rock-salt ZnO [Fm-3m], temperature: 300, bands: hse06, carriers: electrons, doping: 19 by r2SCAN's bands fitted to HSE06's (without spin-orbit coupling) => Eg (HSE06) of the input bands 2.74 eV
SnGeTe2 [R3m], temperature: 600, bands: hse06, carriers: holes, doping: 19 by r2SCAN's bands fitted to HSE06's (without spin-orbit coupling) => Eg (HSE06) of the input bands 0.57 eV